Calculated properties

* CuAl(001) (C2/m)/PdAs2(100) (Pa-3) interface: r²SCAN+rVV10 interfacial work of separation 1.98 J m⁻², shortest distance across the interface 2.25 Å, contact potential difference -0.651 eV
* ZnCO3(10-14) (R-3c)/TiO2(100) (P4_2/mnm) interface: r²SCAN+rVV10 interfacial work of separation 0.720 J m⁻², shortest distance across the interface 1.99 Å, interfacial dipole -0.283 eV
* NdTe(100) (Fm-3m)/Ru(0001) (P6_3/mmc) interface: r²SCAN+rVV10 interfacial work of separation 2.46 J m⁻², shortest distance across the interface 2.71 Å, contact potential difference -2.18 eV
* Ar(100) (Fm-3m)/Si3N4(10-10) (P6_3/m) interface, coincidence cell 2: r²SCAN+rVV10 interfacial work of separation 0.170 J m⁻², shortest distance across the interface 3.36 Å, interfacial dipole -0.169 eV
* TaC(100) (Fm-3m)/AlAs(110) (F-43m) interface: r²SCAN+rVV10 (remark: this method failed a lab check: work of separation) interfacial work of separation 0.902 J m⁻²
* C(0001) (P6_3/mmc)/Cu(100) (Fm-3m) interface, coincidence cell 3: r²SCAN+rVV10 interfacial work of separation 0.499 J m⁻², shortest distance across the interface 3.01 Å, contact potential difference -0.280 eV
* CuAl2(110) (I4/mcm)/CdSe(10-10) (P6_3mc) interface: r²SCAN+rVV10 (remark: this method failed a lab check: work of separation) interfacial work of separation 0.979 J m⁻²
* F-43m AlAs(110) on I4/m Ba2CaWO6(101), fit 4: r²SCAN+rVV10 interfacial work of separation 1.05 J m⁻², shortest distance across the interface 1.71 Å, interfacial dipole 3.39 eV
* LuS(100) (Fm-3m)/FeS2(100) (Pa-3) interface: r²SCAN+rVV10 (remark: this method failed a lab check: work of separation) interfacial work of separation 1.86 J m⁻²
* Pt3Sn(111) on ZnTiO3(0001) (ilmenite structure): r²SCAN+rVV10 (remark: this method failed a lab check: a work of adhesion's change between two substrates) interfacial work of separation 1.21 J m⁻², effective work of adhesion min(W_sep, 2γ_metal) 1.21 J m⁻², contact angle 107 degrees
* P63/mmc BaNiO3(10-10) on P63/mmc MoSe2(0001): r²SCAN+rVV10 interfacial work of separation 0.356 J m⁻², shortest distance across the interface 3.38 Å, interfacial dipole -0.473 eV
* P42/mnm SnO2(101) on C2/c Nb2O5(100): r²SCAN+rVV10 interfacial work of separation 3.12 J m⁻², shortest distance across the interface 2.07 Å, interfacial dipole -0.133 eV
* GaSb(110) (F-43m)/Bi2O2Se(103) (I4/mmm) interface: r²SCAN+rVV10 interfacial work of separation 0.675 J m⁻², shortest distance across the interface 1.88 Å, interfacial dipole 0.521 eV
* LaRh(010) (Cmcm)/BN(100) (F-43m) interface: r²SCAN+rVV10 (remark: this method failed a lab check: work of separation) interfacial work of separation 2.97 J m⁻²
* Pm-3m ScPt3(100) on P21/m Y2S3(10-1): r²SCAN+rVV10 (remark: this method failed a lab check: work of separation) interfacial work of separation 1.75 J m⁻²
* Pm-3m ScAl3(100) on P63/mmc GaS(0001): r²SCAN+rVV10 (remark: this method failed a lab check: work of separation) interfacial work of separation 0.403 J m⁻²
* F-43m InAs(110) on R-3m CuAlO2(01-12): r²SCAN+rVV10 interfacial work of separation 0.794 J m⁻², shortest distance across the interface 2.39 Å, interfacial dipole 0.258 eV
* Ia-3 Ho2O3(110) on R-3m RbDyO2(10-14): r²SCAN+rVV10 interfacial work of separation 1.42 J m⁻², shortest distance across the interface 2.24 Å, interfacial dipole 0.961 eV
* Im-3m Nb(110) on R-3m CaCN2(01-12): r²SCAN+rVV10 (remark: this method failed a lab check: work of separation) interfacial work of separation 1.12 J m⁻²
* Al(111) (Fm-3m)/Cu3Sn(100) (Pmmn) interface, coincidence cell 2: r²SCAN+rVV10 interfacial work of separation 2.27 J m⁻², shortest distance across the interface 2.58 Å, contact potential difference -0.685 eV
* TiW(111) (Fd-3m) [bcc (111)]/NiS(11-20) (R3m) interface: r²SCAN+rVV10 interfacial work of separation 4.83 J m⁻², shortest distance across the interface 2.30 Å, contact potential difference -2.21 eV
* SnSe(010) (Cmcm)/InP(110) (F-43m) interface, coincidence cell 2: r²SCAN+rVV10 interfacial work of separation 0.445 J m⁻², shortest distance across the interface 2.87 Å, interfacial dipole -0.420 eV
* Sn(100) coating on SiO2(110) (rutile type): r²SCAN+rVV10 (remark: this method failed a lab check: a work of adhesion's change between two substrates) interfacial work of separation 0.600 J m⁻², effective work of adhesion min(W_sep, 2γ_metal) 0.597 J m⁻², contact angle 89.7 degrees [lab value: Sn on SiO2: work of adhesion = 0.198 J/m² (1423 K, liquid metal, no Ti added, contact angle)]
* PdCoO2(01-12) (R-3m)/CoSi(110) (P2_13) interface: r²SCAN+rVV10 interfacial work of separation 2.28 J m⁻², shortest distance across the interface 1.73 Å, contact potential difference -0.100 eV